{"compound": "Cs3Re2OF10", "space_group": "I4/mmm", "method": "DFT-r2SCAN", "conduction-band density-of-states effective mass [m₀]": 18, "effective density of states at the conduction band edge at 300 K [cm⁻³]": 1.9e+21, "energy difference from the first conduction band to the next with the same spin [eV]": 0.92, "density-of-states mass md* for holes [m₀]": 19, "effective density of states at the valence band edge at 300 K [cm⁻³]": 2.1e+21, "splitting between the top valence band and the next same-spin band [eV]": 0.13}
{"compound": "tetragonal CuCoF4", "space_group": "I4/mcm, no. 140", "method": "r²SCAN+U", "conduction-band density-of-states effective mass [m₀]": 6.0, "effective density of states at the conduction band edge at 300 K [cm⁻³]": 3.7e+20, "energy difference from the first conduction band to the next with the same spin [eV]": 0.00, "energy of the opposite-spin conduction band minimum above the CBM [eV]": 2.46, "effective mass of a hole (m*h) [m₀]": 18, "density-of-states mass md* for holes [m₀]": 13}
{"compound": "monoclinic Li2SrThCl8", "space_group": "P2/m, no. 10", "method": "r²SCAN+rVV10", "conduction-band density-of-states effective mass [m₀]": 19, "effective density of states at the conduction band edge at 300 K [cm⁻³]": 2.1e+21, "E_CB2 − E_CB1 [eV]": 0.00, "effective mass of a hole (m*h) [m₀]": 13, "density-of-states mass md* for holes [m₀]": 16, "effective density of states at the valence band edge at 300 K [cm⁻³]": 1.6e+21}
{"compound": "monoclinic CsAmW2O8", "space_group": "C2/c, no. 15", "method": "DFT-r2SCAN", "conduction-band density-of-states effective mass [m₀]": 11, "effective density of states at the conduction band edge at 300 K [cm⁻³]": 9.5e+20, "energy difference from the first conduction band to the next with the same spin [eV]": 0.00, "energy of the opposite-spin conduction band minimum above the CBM [eV]": 1.65, "density-of-states mass md* for holes [m₀]": 12, "effective density of states at the valence band edge at 300 K [cm⁻³]": 1e+21}
{"compound": "CsOsO3N", "space_group": "Pnma", "method": "DFT-r2SCAN", "conduction-band density-of-states effective mass [m₀]": 4.8, "effective density of states at the conduction band edge at 300 K [cm⁻³]": 2.6e+20, "E_CB2 − E_CB1 [eV]": 0.00, "effective mass of a hole (m*h) [m₀]": 6.1, "density-of-states mass md* for holes [m₀]": 5.5, "effective density of states at the valence band edge at 300 K [cm⁻³]": 3.2e+20}
{"compound": "triclinic C16H12BrFO2S", "space_group": "P-1, no. 2", "method": "r²SCAN+rVV10", "conduction-band density-of-states effective mass [m₀]": 7.3, "effective density of states at the conduction band edge at 300 K [cm⁻³]": 5e+20, "E_CB2 − E_CB1 [eV]": 0.05, "effective mass of a hole (m*h) [m₀]": 8.1, "density-of-states mass md* for holes [m₀]": 8.8, "effective density of states at the valence band edge at 300 K [cm⁻³]": 6.6e+20}
{"compound": "Pb4Pt2Sb2O13", "space_group": "Imm2", "method": "DFT-r2SCAN", "conduction-band density-of-states effective mass [m₀]": 0.33, "effective density of states at the conduction band edge at 300 K [cm⁻³]": 4.8e+18, "E_CB2 − E_CB1 [eV]": 0.51, "effective mass of a hole (m*h) [m₀]": 1.1, "density-of-states mass md* for holes [m₀]": 1.1, "effective density of states at the valence band edge at 300 K [cm⁻³]": 2.8e+19}
{"compound": "rhombohedral ZnMnSn2O6", "space_group": "R3, no. 146", "method": "r²SCAN+U", "conduction-band density-of-states effective mass [m₀]": 0.26, "effective density of states at the conduction band edge at 300 K [cm⁻³]": 3.2e+18, "energy difference from the first conduction band to the next with the same spin [eV]": 3.00, "effective mass of a hole (m*h) [m₀]": 8.6, "density-of-states mass md* for holes [m₀]": 8.6, "effective density of states at the valence band edge at 300 K [cm⁻³]": 6.3e+20}
{"compound": "RbCmCl4", "space_group": "P-1", "method": "r²SCAN+rVV10", "conduction-band density-of-states effective mass [m₀]": 28, "effective density of states at the conduction band edge at 300 K [cm⁻³]": 3.6e+21, "energy difference from the first conduction band to the next with the same spin [eV]": 0.04, "effective mass of a hole (m*h) [m₀]": 5.8, "density-of-states mass md* for holes [m₀]": 7.3, "effective density of states at the valence band edge at 300 K [cm⁻³]": 5e+20}
{"compound": "trigonal SrCaMnF6", "space_group": "P312, no. 149", "method": "r²SCAN+U", "conduction-band density-of-states effective mass [m₀]": 0.35, "effective density of states at the conduction band edge at 300 K [cm⁻³]": 5.2e+18, "energy difference from the first conduction band to the next with the same spin [eV]": 2.51, "energy of the opposite-spin conduction band minimum above the CBM [eV]": 0.37, "effective mass of a hole (m*h) [m₀]": 15, "density-of-states mass md* for holes [m₀]": 12}
{"compound": "orthorhombic Rb8As2Se", "space_group": "Immm, no. 71", "method": "r²SCAN+rVV10", "conduction-band density-of-states effective mass [m₀]": 0.21, "effective density of states at the conduction band edge at 300 K [cm⁻³]": 2.3e+18, "E_CB2 − E_CB1 [eV]": 1.17, "effective mass of a hole (m*h) [m₀]": 2.6, "density-of-states mass md* for holes [m₀]": 3.2, "effective density of states at the valence band edge at 300 K [cm⁻³]": 1.4e+20}
{"compound": "orthorhombic RbLi2TaSe4", "space_group": "Ama2, no. 40", "method": "r²SCAN+rVV10", "conduction-band density-of-states effective mass [m₀]": 3.0, "effective density of states at the conduction band edge at 300 K [cm⁻³]": 1.3e+20, "E_CB2 − E_CB1 [eV]": 0.00, "effective mass of a hole (m*h) [m₀]": 1.2, "density-of-states mass md* for holes [m₀]": 1.2, "effective density of states at the valence band edge at 300 K [cm⁻³]": 3.3e+19}
{"compound": "hexagonal RbTlY2S4", "space_group": "P-6m2, no. 187", "method": "r²SCAN+rVV10", "conduction-band density-of-states effective mass [m₀]": 3.1, "effective density of states at the conduction band edge at 300 K [cm⁻³]": 1.4e+20, "E_CB2 − E_CB1 [eV]": 0.11, "effective mass of a hole (m*h) [m₀]": 0.94, "density-of-states mass md* for holes [m₀]": 1.6, "effective density of states at the valence band edge at 300 K [cm⁻³]": 5e+19}
{"compound": "monoclinic MgCrF4", "space_group": "C2/c, no. 15", "method": "r²SCAN+U", "conduction-band density-of-states effective mass [m₀]": 8.9, "effective density of states at the conduction band edge at 300 K [cm⁻³]": 6.6e+20, "energy difference from the first conduction band to the next with the same spin [eV]": 0.00, "energy of the opposite-spin conduction band minimum above the CBM [eV]": 0.45, "effective mass of a hole (m*h) [m₀]": 30, "density-of-states mass md* for holes [m₀]": 12}
{"compound": "triclinic Ga(SO4)F", "space_group": "P-1, no. 2", "method": "DFT-r2SCAN", "conduction-band density-of-states effective mass [m₀]": 0.59, "effective density of states at the conduction band edge at 300 K [cm⁻³]": 1.1e+19, "E_CB2 − E_CB1 [eV]": 2.15, "effective mass of a hole (m*h) [m₀]": 4.8, "density-of-states mass md* for holes [m₀]": 5.8, "effective density of states at the valence band edge at 300 K [cm⁻³]": 3.5e+20}
{"compound": "Rb4CaCd3Br12", "space_group": "Im-3m", "method": "r²SCAN+rVV10", "conduction-band density-of-states effective mass [m₀]": 0.28, "effective density of states at the conduction band edge at 300 K [cm⁻³]": 3.8e+18, "E_CB2 − E_CB1 [eV]": 2.35, "effective mass of a hole (m*h) [m₀]": 1.3, "density-of-states mass md* for holes [m₀]": 1.3, "effective density of states at the valence band edge at 300 K [cm⁻³]": 3.8e+19}
{"compound": "K2Mn3F8", "space_group": "C2/m", "method": "r²SCAN+U", "conduction-band density-of-states effective mass [m₀]": 0.36, "effective density of states at the conduction band edge at 300 K [cm⁻³]": 5.5e+18, "energy difference from the first conduction band to the next with the same spin [eV]": 3.80, "energy of the opposite-spin conduction band minimum above the CBM [eV]": 0.59, "effective mass of a hole (m*h) [m₀]": 7.9, "density-of-states mass md* for holes [m₀]": 6.4}
{"compound": "Cs2Sb2OF10", "space_group": "P2/c", "method": "DFT-r2SCAN", "conduction-band density-of-states effective mass [m₀]": 0.88, "effective density of states at the conduction band edge at 300 K [cm⁻³]": 2.1e+19, "E_CB2 − E_CB1 [eV]": 0.22, "density-of-states mass md* for holes [m₀]": 22, "effective density of states at the valence band edge at 300 K [cm⁻³]": 2.6e+21, "energy offset between the first and second valence bands [eV]": 0.00}
{"compound": "C3H8AgN5O2", "space_group": "P21", "method": "r²SCAN+rVV10", "conduction-band density-of-states effective mass [m₀]": 12, "effective density of states at the conduction band edge at 300 K [cm⁻³]": 1.1e+21, "E_CB2 − E_CB1 [eV]": 0.00, "effective mass of a hole (m*h) [m₀]": 4.5, "density-of-states mass md* for holes [m₀]": 3.5, "effective density of states at the valence band edge at 300 K [cm⁻³]": 1.7e+20}
{"compound": "KLiNpCl5", "space_group": "C2/c", "method": "r²SCAN+rVV10", "conduction-band density-of-states effective mass [m₀]": 20, "effective density of states at the conduction band edge at 300 K [cm⁻³]": 2.3e+21, "energy difference from the first conduction band to the next with the same spin [eV]": 0.00, "energy of the opposite-spin conduction band minimum above the CBM [eV]": 0.77, "effective mass of a hole (m*h) [m₀]": 10, "density-of-states mass md* for holes [m₀]": 6.5}
{"compound": "monoclinic KMnGeF5", "space_group": "C2/c, no. 15", "method": "r²SCAN+U", "conduction-band density-of-states effective mass [m₀]": 6.7, "effective density of states at the conduction band edge at 300 K [cm⁻³]": 4.4e+20, "energy difference from the first conduction band to the next with the same spin [eV]": 0.66, "effective mass of a hole (m*h) [m₀]": 7.8, "density-of-states mass md* for holes [m₀]": 7.4, "effective density of states at the valence band edge at 300 K [cm⁻³]": 5e+20}
{"compound": "Ba4Sb2O9", "space_group": "P63/mmc", "method": "DFT-r2SCAN", "conduction-band density-of-states effective mass [m₀]": 0.43, "effective density of states at the conduction band edge at 300 K [cm⁻³]": 7e+18, "E_CB2 − E_CB1 [eV]": 0.64, "effective mass of a hole (m*h) [m₀]": 5.9, "density-of-states mass md* for holes [m₀]": 7.8, "effective density of states at the valence band edge at 300 K [cm⁻³]": 5.4e+20}
{"compound": "triclinic Tl2NiAs2O6", "space_group": "P-1, no. 2", "method": "r²SCAN+U+rVV10", "conduction-band density-of-states effective mass [m₀]": 19, "effective density of states at the conduction band edge at 300 K [cm⁻³]": 2.1e+21, "energy difference from the first conduction band to the next with the same spin [eV]": 0.54, "effective mass of a hole (m*h) [m₀]": 2.5, "density-of-states mass md* for holes [m₀]": 5.1, "effective density of states at the valence band edge at 300 K [cm⁻³]": 2.9e+20}
{"compound": "triclinic PbInF4", "space_group": "P-1, no. 2", "method": "DFT-r2SCAN", "conduction-band density-of-states effective mass [m₀]": 1.4, "effective density of states at the conduction band edge at 300 K [cm⁻³]": 4.3e+19, "E_CB2 − E_CB1 [eV]": 0.59, "effective mass of a hole (m*h) [m₀]": 6.7, "density-of-states mass md* for holes [m₀]": 9.5, "effective density of states at the valence band edge at 300 K [cm⁻³]": 7.4e+20}
{"compound": "rhombohedral Ra2BiNbO6", "space_group": "R-3, no. 148", "method": "DFT-r2SCAN", "conduction-band density-of-states effective mass [m₀]": 2.6, "effective density of states at the conduction band edge at 300 K [cm⁻³]": 1e+20, "E_CB2 − E_CB1 [eV]": 0.10, "effective mass of a hole (m*h) [m₀]": 0.39, "density-of-states mass md* for holes [m₀]": 0.91, "effective density of states at the valence band edge at 300 K [cm⁻³]": 2.2e+19}
{"compound": "BaZrSiO5", "space_group": "C2/c", "method": "DFT-r2SCAN", "conduction-band density-of-states effective mass [m₀]": 1.4, "effective density of states at the conduction band edge at 300 K [cm⁻³]": 4.1e+19, "E_CB2 − E_CB1 [eV]": 0.34, "effective mass of a hole (m*h) [m₀]": 2.9, "density-of-states mass md* for holes [m₀]": 7.2, "effective density of states at the valence band edge at 300 K [cm⁻³]": 4.9e+20}
{"compound": "KCuUTe3", "space_group": "Cmcm", "method": "r²SCAN+rVV10", "conduction-band density-of-states effective mass [m₀]": 3.4, "effective density of states at the conduction band edge at 300 K [cm⁻³]": 1.6e+20, "energy difference from the first conduction band to the next with the same spin [eV]": 0.12, "effective mass of a hole (m*h) [m₀]": 2.9, "density-of-states mass md* for holes [m₀]": 7.0, "effective density of states at the valence band edge at 300 K [cm⁻³]": 4.6e+20}
{"compound": "orthorhombic Rb2NaCaBr5", "space_group": "Cmc21, no. 36", "method": "r²SCAN+rVV10", "conduction-band density-of-states effective mass [m₀]": 0.39, "effective density of states at the conduction band edge at 300 K [cm⁻³]": 6.2e+18, "E_CB2 − E_CB1 [eV]": 0.15, "effective mass of a hole (m*h) [m₀]": 14, "density-of-states mass md* for holes [m₀]": 12, "effective density of states at the valence band edge at 300 K [cm⁻³]": 1.1e+21}
{"compound": "tetragonal NbO(AsO4)", "space_group": "P4/n, no. 85", "method": "DFT-r2SCAN", "conduction-band density-of-states effective mass [m₀]": 1.2, "effective density of states at the conduction band edge at 300 K [cm⁻³]": 3.2e+19, "E_CB2 − E_CB1 [eV]": 0.48, "effective mass of a hole (m*h) [m₀]": 3.0, "density-of-states mass md* for holes [m₀]": 8.6, "effective density of states at the valence band edge at 300 K [cm⁻³]": 6.4e+20}
{"compound": "monoclinic K2NpO4(O2)", "space_group": "C2/m, no. 12", "method": "DFT-r2SCAN", "conduction-band density-of-states effective mass [m₀]": 12, "effective density of states at the conduction band edge at 300 K [cm⁻³]": 1e+21, "energy difference from the first conduction band to the next with the same spin [eV]": 0.54, "energy of the opposite-spin conduction band minimum above the CBM [eV]": 0.60, "effective mass of a hole (m*h) [m₀]": 3.8, "density-of-states mass md* for holes [m₀]": 4.8}
{"compound": "CsCeTeSe", "space_group": "P-3m1", "method": "r²SCAN+rVV10", "conduction-band density-of-states effective mass [m₀]": 13, "effective density of states at the conduction band edge at 300 K [cm⁻³]": 1.1e+21, "energy difference from the first conduction band to the next with the same spin [eV]": 0.00, "density-of-states mass md* for holes [m₀]": 16, "effective density of states at the valence band edge at 300 K [cm⁻³]": 1.6e+21, "splitting between the top valence band and the next same-spin band [eV]": 0.17}
{"compound": "orthorhombic Ba3SiO", "space_group": "Imma, no. 74", "method": "r²SCAN+rVV10", "conduction-band density-of-states effective mass [m₀]": 0.32, "effective density of states at the conduction band edge at 300 K [cm⁻³]": 4.6e+18, "E_CB2 − E_CB1 [eV]": 0.02, "effective mass of a hole (m*h) [m₀]": 0.29, "density-of-states mass md* for holes [m₀]": 0.38, "effective density of states at the valence band edge at 300 K [cm⁻³]": 5.8e+18}